Calculated properties

crystal	system	method	remark	bond dissociation energy (BDE) at 0 K [eV]
CI + N channel of gas-phase ICN dissociation	parent molecule: cyanogen iodide	PBE0-D3(BJ)//ωB97X-D3(BJ)	not checked against measurements	8.22